Computed values

Calculations on a Sr–Ta defect pair (Sr(Hf)–Ta(Hf)) in ferroelectric orthorhombic hafnia (charge -2, spin 1/2, about C1 symmetry, nucleus: Hf with 7 O at 2.04 to 2.24 Å, 3.44 Å from the atom with the most spin) with PBEsol on HSE06 geometries (remark: hardly checked against measurements for such a metal; the electron may be partly the host's own; the isotropic part lacks core polarization) yield an isotropic ¹⁷⁷Hf hyperfine coupling a of 19.5 MHz and an axial ¹⁷⁷Hf hyperfine coupling b (A∥ = a + 2b) of -0.44 MHz.

With B3LYP-D4/C-PCM, we obtain for the first transition state in the aqueous oxidation of the Ge-Ge bond of Ge(GeH3)(OH)F-GeH3 (a cluster model of germanium) by peracetic acid (3 further explicit waters, etchant at 1 mol/L, multistep oxidation; at this point: Ge-O forms and 3 H transfers) a Ge-Ge distance (bond to the leaving group) of 2.449 Å, a magnitude of the imaginary frequency of 481 cm-1, a Ge-O distance (forming bond) of 2.405 Å and an angle between the forming bond and the bond to the leaving group of 83 degrees.

Calculations on a Pca2_1 Hf0.5Zr0.5O2(111) ferroelectric capacitor with Pt(111) electrodes under short-circuit boundary conditions (6 cation planes thick, ordered alloy, fcc Pt strained to fit the film, abrupt single-domain model, polarization counted from cubic fluorite, with Ta in place of all the outermost cations and 1/2 O added for each outermost cation at its top interface, polarized toward the top interface) with PBEsol on r²SCAN+rVV10 geometries (remark: not checked against measurements; an electrode reconstructed) yield an out-of-plane electric field in the film (negative if it opposes the polarization) of -1.4 MV/cm.

With RPBE//rev-vdW-DF2, we obtain for the reaction Ru(tmm)(CO)3* → Ru(CH2C(CH)CH2)(CO)3* + H* on Al-terminated RuAl(100) precovered with 22.3 Ru per nm² (1.61 nm² cell, tmm: trimethylenemethane) (remark: the program warned about an electronic state; the search may have missed a lower arrangement of the layer) an energy of the transition state relative to the gas-phase reactant of -2.41 eV.

With harmonic transition-state theory on rev-vdW-DF2, we obtain for the reaction Ta((CH3)3CN)(N(CH3)2)2(NH2)* → Ta((CH3)3CN)(HN(CH3)2)(N(CH3)2)(NH)* on N-terminated ε-TaN(10-11) (remark: this method missed its lab check on barriers; the barrier may be far too high, as the path may not begin at the reactant's lowest pose) a log10 of the forward rate constant in s⁻¹ (200 °C) of 1.7, a log10 of the forward rate constant in s⁻¹ (300 °C) of 3.7 and a log10 of the forward rate constant in s⁻¹ (400 °C) of 5.1.

Calculations on vanadium (V, which isn't a vacancy) on Si's site next to interstitial C in 4H-SiC in P63mc (4H polytype, charge 0, spin 1/2, on the quasi-cubic site of Si, about Cs symmetry, nucleus: V with 5 C at 1.87 to 2.04 Å, part of the defect and with the most spin) with DFT-HSE06 yield a net spin on the atom (in its Voronoi cell) of 0.766 electrons, a net s spin on the atom (in its PAW sphere) of 0.006 electrons, a net p spin on the atom (in its PAW sphere) of 0.002 electrons and a net d spin on the atom (in its PAW sphere) of 0.761 electrons.

Calculations on Be on C's site next to Sn on C's site in C in Fd-3m (charge -1, spin 1/2, about C3v symmetry, nucleus: C with 3 C at 1.50 to 1.51 Å and 1 Sn at 1.93 Å, 3.3 Å from the atom with the most spin, mean of 3 alike) with DFT-HSE06 yield an isotropic ¹³C hyperfine coupling a of 14.2 MHz, an axial ¹³C hyperfine coupling b (A∥ = a + 2b) of 2.72 MHz, a net spin on the atom (in its Voronoi cell) of 0.024 electrons, a net s spin on the atom (in its PAW sphere) of 0.002 electrons and a net p spin on the atom (in its PAW sphere) of 0.012 electrons.

With rev-vdW-DF2, we obtain for CH3F adsorbed on Si-terminated Mo5Si3(110) a zero-point energy change on adsorption of 0.02 eV, a net Bader charge on the adsorbate of -0.05 e, a work function change on adsorption (one adsorbate per 1.01 nm²) of -0.44 eV and a highest harmonic wavenumber of the adsorbate of 3042 cm-1.

Calculations on the reaction MoOCl* → MoO* + Cl* on Mo/Si-terminated tetragonal MoSi2(110) with RPBE//rev-vdW-DF2 yield an activation barrier from the adsorbed reactant of 1.75 eV.

Calculations on the reaction Co(acac)3(g) + 2 SiHCl3(g) + 21/2 H2(g) → CoSi2(s) + 2 CH3CCH(g) + 9/2 C2H4(g) + 6 HCl(g) + 6 H2O(g) (acac: acetylacetonate) with ωB97M(2) with measured sublimation enthalpies and rev-vdW-DF2's formation energy of the solid (remark: the same calculation in ωB97M-V missed its lab check) yield a reaction enthalpy at 298 K of 7.13 eV.

With LDA on r²SCAN+rVV10 geometries, we obtain for a shorted capacitor of polar (Pca21) HfO2 (001) between W(110) electrodes (8 cation planes thick, bcc W strained to fit the film, abrupt single-domain model, polarization counted from cubic fluorite, with 1 O removed for each outermost cation at its top interface, at the top electrode) (remark: the same calculation in r2SCAN+rVV10 missed its lab check; includes any change in the interface's bonding) a change in the electron barrier on polarization switching (pointing away from the electrode minus toward it) of 0.83 eV.

Calculations on an O atom (bonded to 3 In and 1 Zn; 3.99 Å from the defect) at an O vacancy holding one H (charge +1; as H on metal; the missing O was bonded to 3 In and 1 Zn; nearest metals In at 1.9 Å, In at 2.3 Å, In at 2.3 Å, Zn at 2.7 Å and In at 3.3 Å) in amorphous In-Zn mixed oxide with a molar In-to-Zn ratio of 2:1 with DFT-r2SCAN (remark: such values missed their lab check; a learned potential made the glass) yield a quadrupole coupling C_Q of ¹⁷O of 2.78 MHz and a field-gradient asymmetry η of 0.28.

Calculations on an In atom (bonded to 6 O; 3.38 Å from the defect) at an O vacancy holding one H (charge +1; as H on metal; the missing O was bonded to 2 In and 1 Ga; nearest metals Ga at 1.9 Å, In at 2.3 Å, In at 2.6 Å, In at 3.2 Å and In at 3.4 Å) in amorphous In-Ga mixed oxide with a molar In-to-Ga ratio of 2:1 with LAK on r²SCAN geometries (remark: such values missed their lab check, which had only other elements; a learned potential made the glass) yield a quadrupole coupling C_Q of ¹¹⁵In of -197 MHz.

Calculations on the recoil ejection of GaF from the surface of amorphous InGaZnO4 slab, bare before O was replaced by 2 F at 3.4 per nm² (kick along the outward normal to the group GaF as a whole with ligands that it shared with its neighbours, which has 2 Ga-O, 2 Ga-F and 1 F-Zn bonds to the surface and whose Ga lies 1.52 Å below the highest atom, 1.16 nm² cell at 0 K, one trajectory after a recoil of 14.89 eV, the departing fragment being the kicked atoms with any ligands that hung on them, less any that have broken away) with r²SCAN molecular dynamics (remark: a learned potential made the glass) yield a kinetic energy of the departing fragment along the normal (at 9.38 fs) of 12.78 eV, a kinetic energy of the departing fragment along the normal (at 20.16 fs) of 9.37 eV, a kinetic energy of the departing fragment along the normal (at 32.39 fs) of 7.09 eV, a kinetic energy of the departing fragment along the normal (at 45.83 fs) of 5.19 eV, a kinetic energy of the departing fragment along the normal (at 61.88 fs) of 3.19 eV and a kinetic energy of the departing fragment along the normal (at 83.93 fs) of 1.30 eV.

With harmonic transition-state theory on RPBE//rev-vdW-DF2, we obtain for the reaction Ir(MeCp)(chd)* + O* → Ir(cyclo[CH2CHCHCHCHCH])(MeCp)* + OH* on Ir(100) (chd: 1,3-cyclohexadiene) (remark: a bond is so stretched that an adsorbate may be little more than its pieces; an adsorbate's ring lies on the surface, and has nearly left its metal; DFT didn't follow the whole path) a log10 of the backward rate constant in s⁻¹ (300 °C, per site at unit coverages) of -1.1.

With DFT-r2SCAN, we obtain for a Ga atom (bonded to 4 O; 2.71 Å from the defect) at an O vacancy (charge +2; the missing O was bonded to 2 In and 2 Zn; nearest metals Zn at 2.2 Å, Zn at 2.2 Å, Ga at 2.7 Å, In at 2.8 Å and In at 2.9 Å) in amorphous multicomponent oxide with In, Ga and Zn cations in a mole ratio of 1:1:4 (remark: such values missed their lab check; a learned potential made the glass) a quadrupole coupling C_Q of ⁷¹Ga of 13.8 MHz and a field-gradient asymmetry η of 0.59.